Formula & System & Method & Remark & Charge state of lowest formation energy over the whole Si band gap [e] \\
\hline
Si dangling bond (backed by two O and one Si) with added NH2 near the interface of SiO2 on Si(110) & z = 1.4 Å into amorphous SiO2, with z = 0 at interface 1 & HSE & one site in one model; shallow levels aren't counted; a lower structure may be missing & 0.00 \\
O_i in the interfacial region of Si4O5N2 on Si(001) & 8.1 Å into the Si from interface 1, bonded to 2 Si at charge 0 & HSE & one site in one model; shallow levels aren't counted & 0.00 \\
Si dangling bond (backed by two Si and one O) with P in place of the Si near the interface of HfO2 on Si(001) & d = 0.6 Å into Si, interface 2: lower Si(001)/HfO2 & TASK & one site in one model; shallow levels aren't counted & 0.00 \\
Si2=N• dangling bond near the Si3N4/Si(001) interface & z = 0.1 Å into amorphous Si3N4, with z = 0 at interface 2 & TASK & one site in one model; shallow levels aren't counted & -1 \\
an O vacancy near the interface of HfO2/SiO2 on Si(110) & 4.8 Å into the amorphous HfO2 from interface 2, the first interface of SiO2 with HfO2, at a site bonded to 3 Hf & r²SCAN & one site in one model; shallow levels aren't counted; a lower structure may be missing & 2 \\
vacant N site near the junction of Si2N2O with the (001) surface of Si & at a depth of 0.7 Å in amorphous Si2N2O from interface 2, 3-fold coordinated by Si & HISS & one site in one model; shallow levels aren't counted; the defect moves or rebonds away from this site & 1 \\